Computed values

amorphous SiO2 with 4.1 OH per nm², band of the O-H stretch of weakly hydrogen-bonded OH bonded to Si (one mode per cell) at the reacting site before the step O-H* + O-Ru(EtCp)* → (O)2Ru* + EtCpH (earlier: Ru(EtCp)(dmpd) binds at O-H and loses dmpd as Hdmpd; dmpd = 2,4-dimethylpentadienyl), 1.5 nm² cell; rev-vdW-DF2 (remark: such values missed their lab check in r2SCAN+rVV10; one small patch, and a learned potential made the glass); harmonic wavenumber 3612 cm-1
bare ruthenium (0001) substrate, band of the twist of CH2 bonded to three Ru (mixed with the antisymmetric Ru-C stretch of CH2 bonded to three Ru; one mode per cell) at the reacting site after the step Me* → CH2* + H* (earlier: Me is adsorbed alone), cell area 1.0 nm²; GGA-PBEsol (remark: such values missed their lab check in r2SCAN+rVV10; the product may have lower forms); harmonic wavenumber 428 cm-1
clean Si(001)-2×1, band of the Ge-B stretch of BH2 bonded to two Ge (the higher in wavenumber of 2 such; one mode per cell) at the reacting site after the step BH3(g) → BH2* + H* (at the two atoms of one dimer (bare Ge and bare Ge)), 2.4 nm² cell; r2SCAN+rVV10 (remark: the product may have lower forms); harmonic wavenumber 595 cm-1; harmonic wavenumber with D in place of H 517 cm-1
hydroxyl-covered (0001) face of alpha-Al2O3 with 15.3 bridged OH groups/nm², band of the symmetric C-H stretch of CH2 bonded to C and Ru (2 modes per cell) at the reacting site after the step Ru(dmbd)(CO)3 → Ru(dmbd)(CO)2* + CO (dmbd = 2,3-dimethylbutadiene), cell area 1.4 nm²; rev-vdW-DF2 (remark: such values missed their lab check in r2SCAN+rVV10; the product may have lower forms); harmonic wavenumber (intensity-weighted mean) 2991 cm-1
hydroxyl-terminated monoclinic HfO2(-111) with 2.3 terminal and 2.3 bridged OH per nm², band of the O-H stretch of hydrogen-bonded OH bonded to two Hf (2 modes per cell) at the reacting site before the step O-H* + Si2Cl6 → O-Si(SiCl3)Cl2* + HCl (SiCl3 = trichlorosilyl), cell area 1.3 nm²; rev-vdW-DF2 (remark: such values missed their lab check in r2SCAN+rVV10); harmonic wavenumber (intensity-weighted mean) 2947 cm-1
NH2/NH-terminated β-Si3N4(0001) (6.0 NH2 nm⁻², 6.0 NH nm⁻²), gain peak (mostly the scissor of NH2 bonded to Hf) in the infrared difference spectrum (after less before, reacting groups only, field normal to the surface, 20 cm-1 line width) of the step N-Hf(NH2)(NMe2)2* + NH3 → N-Hf(NH2)2(NMe2)* + HNMe2 (earlier: Hf(NMe2)4 binds at N-H and loses NMe2 as HNMe2, then NH3 replaces the grafted group's NMe2 with NH2, releasing HNMe2), cell area 1.5 nm²; r2SCAN+rVV10 (remark: such values missed their lab check in r2SCAN+rVV10; the product may have lower forms); harmonic wavenumber 1545 cm-1